Computed values

With HSE06, we obtain for a film with its surfaces parallel to the (001) planes of Pd6NiAl2 (about 12 Å thick ({110} on the underlying tetragonal axes), with In for the outermost Al) a calculated electronic band gap of 0.00 eV.

Calculations on the (11-20) surface of YCr2O6 (P-31m) (9.8 Å film) with HSE12s yield a calculated electronic band gap of 2.64 eV.

Calculations on a (110) film of Pd2AgGa (about 8 Å thick, with Cu for the outermost Ag) with BEEF-vdW yield a calculated electronic band gap of 0.00 eV.

Calculations on the (001) surface of ZrNiSi (I4/mmm) (6.5 Å film) with vdW-DF-C09 yield a calculated electronic band gap of 0.00 eV.